| Crystal | Case | Functional | Remark | Initial-state Zn 1s core-level shift (CLS) from the mean Zn binding energy in the defect-free film [eV] | Initial-state Zn 1s core-level binding energy shift relative to the same atom in the defect-free structure [eV] |
|---|---|---|---|---|---|
| amorphous InGaZnO4 | Zn atom (bonded to 4 O; 3.79 Å from the defect) at interstitial H (charge +1; as a hydroxyl; nearest metals Zn at 2.4 Å, Zn at 2.5 Å, Zn at 2.5 Å, In at 2.7 Å and Ga at 2.9 Å) | r2SCAN meta-GGA | not checked against measurements; a learned potential made the glass; without the cell's charged background, about 0.2 eV higher per unit of positive charge; with the core hole its sign may differ | 0.17 | 0.02 |